Calculated properties

SrLaBiZrO₆ in R3; HSE06 hybrid DFT; atomic volume 16.0 Å³/atom
LuAlTa₂O₈ in P2; PBE0; calculated lowest direct bandgap 6.288 eV; median optical transition energy E_med 11.11 eV
Ni₄InSn₂Sb in Pmm2, at the lattice parameters of Au₄InSn₂Sb; r2SCAN meta-GGA (remark: doubtful: a control may not isolate what it is meant to, or may not be quite as described); average DOS within approximately ±0.2 eV of the Fermi level 0.897 states/eV per atom
Ba2Mg4GaSn3 in P-4m2; r2SCAN+rVV10 (remark: doubtful: it includes the strain energy of another functional's geometry); formation energy from the elements -0.53 eV/atom